Simulation summary

* ScRu4Si3 (Im-3m): r²SCAN E_f -0.7 eV per atom
* LiSrGaAs2 (I-4m2): r²SCAN E_f -0.9 eV per atom
* Mn4P2S (I-4m2): r²SCAN+rVV10 E_f -0.7 eV per atom
* Ca3Pb (Pm-3m): r²SCAN E_f -0.5 eV per atom
* KTl (Cmce): r²SCAN E_f -0.2 eV per atom; vs expt.: formation enthalpy = -13.5 kcal/mol (298 K)
* LaThTe6 (Amm2): vdW-DF3-opt2 E_f -1.1 eV per atom
* ilmenite-type CdSnO3: r²SCAN+U E_f -1.7 eV per atom
* LiAuI4 (P-1): r²SCAN+rVV10 E_f -0.5 eV per atom